DFT results

- VWC2 [Pmm2], (001) biaxial strain, ε = -1.5%: r2SCAN meta-GGA average volume per atom 9.7 Å^3/atom